Calculated properties

YScGe2 (Pmc21), (010) surface, 11.1 Å film; HSE12; mean density of states in a window of roughly ±0.2 eV centred on E<sub>F</sub> 0.416 states/eV per atom
CsSrSbBr6 (P312), (11-20) surface, 3.8 Å film; PBEsol (remark: doubtful: the cells may differ in a second way, such as a distortion that only some of them made, so their differences needn't come from the stated change); electron affinity 4.0 eV